Calculated properties

Formula & Symmetry & System & Theory & Remark & Result \\
\hline
HfGeTe & P4/nmm & - & vdW-DF-cx & - & frequency of the softest optical mode at the Brillouin-zone center 77 1/cm; ω_max(Γ) without LO-TO splitting 212 1/cm \\
rock-salt HfN & Fm-3m & spin-orbit: if heavy & the Boltzmann equation for a metal (r2SCAN, scaled by Ziman's formula, with PBEsol's spin-orbit correction) & - & phonon contribution to the resistivity at 77 K from Ziman's formula with the r2SCAN functional and any spin-orbit coupling (SOC) correction 2.36 μΩ cm \\
Mo2SeS3 & P3m1, trigonal & - & r2SCAN+rVV10 with the gap of HSE06, with independent particles & - & highest principal refractive index n_max (λ → ∞) 3.77; effective single-oscillator energy 3.6 eV \\
Pb2ZrTiO6 & P4mm & - & HSE06 hybrid DFT & - & calculated smallest direct gap 3.93 eV \\
Y3RuGe2 & Pnma, orthorhombic & - & r2SCAN meta-GGA & - & calculated E_gap 0.0 eV \\
SrAl2O4 & P21, monoclinic & - & a fit to the RPA's screening (on r2SCAN's bands) & - & inverse range of the dielectric screening 1.37 Å⁻¹ \\
Zr2Zn3Al & R-3m, rhombohedral & - & DFT (PBEsol) & the magnetic order is undecided & largest site-resolved magnetic moment 0.18 μ_B; saturation magnetisation μ_0M_s 0.07 T; magnitude of the spin polarization at the Fermi level 27 %; E(lowest non-FM order) − E(FM) 4 meV per magnetic atom \\
Mg3In2Se6 & R-3m, rhombohedral & temperature: 600, bands: hse06, carriers: electrons, doping: 19 & strained cells' stresses (r2SCAN+rVV10) & - & longitudinal (P-wave) modulus fed into AMSET 66 GPa \\